DFT results

intermetallic YZr3Fe8 (space group R3m) by r²SCAN with spin–orbit coupling -> orbital contribution to the Y magnetic moment with spins oriented along the c axis -0.004 Bohr magnetons, Y orbital moment for magnetization along the a axis -0.004 Bohr magnetons
Ca2Rh3IrP4 (calcium rhodium iridium phosphide) (space group P-4m2) by DFT-r2SCAN -> width of the hyperbolic region 0.00 eV, average imaginary part of the interband relative permittivity (800–2500 nm) 32
SrNbO3 (strontium niobium oxide) (space group R-3c) by DFT-r2SCAN -> interband imaginary permittivity ε″ at 3 eV 0.83, interband imaginary permittivity ε″ at 5 eV 1.2
CsRb2KV2O7 (space group C2/m) by DFT-r2SCAN -> hole effective mass m_h* at 3° from [100] 5.7 mₑ, hole effective mass along b 7.2 mₑ, effective mass of holes at 3° to the ab-plane normal 28 mₑ
HoFe2Ge2 (space group I4/mmm) by DFT-r2SCAN -> width of the hyperbolic region 0.00 eV, average imaginary part of the interband relative permittivity (800–2500 nm) 26
Ce3Ni2B2N3 (space group I4/mmm) by DFT-r2SCAN -> bare intraband plasma frequency ħω_p 3.01 eV, minimum Drude plasma frequency over polarization directions 2.17 eV, lowest volume plasmon energy E_p 13.96 eV, solar absorptance of an opaque sample 52 %, visible transmittance T_vis at a film thickness of 10 nm 38 %, width of the hyperbolic region 0.00 eV
Ni6RhCu (space group Fmmm) by DFT-r2SCAN -> Ni 3d projected DOS at the Fermi level (states/eV per Ni atom) 1.09, Rh 4d projected DOS at the Fermi level (states/eV per Rh atom) 0.91, Cu 3d projected DOS at the Fermi level (states/eV per Cu atom) 0.33
Ti3SBr6Cl (space group P3m1) by DFT-HSE06 -> theoretical energy gap 2.31 eV
Ca3YB24 (calcium yttrium boride) (space group Cmmm) by DFT-r2SCAN -> shear modulus 92.7 GPa, Young modulus 234 GPa, negative ratio of transverse to axial strain 0.26, theoretical density 2.78 g/cm^3, incompressibility K 162 GPa, universal elastic anisotropy index 3.8
Rh2ZrSb (rhodium zirconium antimonide) (space group P63/mmc) by DFT-r2SCAN -> principal EFG component V_zz at the Sb site 15.6 ×10²¹ V/m², Sb-site field-gradient asymmetry parameter 0.00, modulus of the antimony nuclear quadrupole coupling e²Qq/h 205 MHz, maximum antimony nuclear quadrupole resonance (NQR) frequency 61.5 MHz
Ti3FeRu2 (space group P4/mmm) by DFT-r2SCAN -> shear modulus 108 GPa, Young modulus 275 GPa, negative ratio of transverse to axial strain 0.27, theoretical density 7.94 g/cm^3, incompressibility K 201 GPa, universal elastic anisotropy index 0.46
intermetallic Ti5VIr2 (space group P-4m2) by DFT-r2SCAN -> N(E_F) with SOC 0.82 per eV per atom, spin-orbit-corrected cohesive energy E_coh 5.69 eV atom⁻¹
Na2PbNp3S8 (space group R3m) by r²SCAN+rVV10 -> average atomic basin volume of sodium from Bader analysis 9.9 Å3, average atomic basin volume of lead from Bader analysis 30.2 Å3, average atomic basin volume of neptunium from Bader analysis 19.5 Å3, average atomic basin volume of sulfur from Bader analysis 34.5 Å3
ZrCu3Zn9 (space group C2/m) by DFT-r2SCAN -> DOS at the Fermi level 0.29 per eV per atom
PdF2-type magnesium difluoride by GW (G0W0 from r²SCAN) -> theoretical energy gap 12.35 eV [expt.: MgF2 (P42/mnm): optical gap 11.8 eV (single crystal, approximate one-photon absorption edge)]
Y3Ag4InS8 (space group R-3m) by DFT-HSE06 -> theoretical energy gap 0.65 eV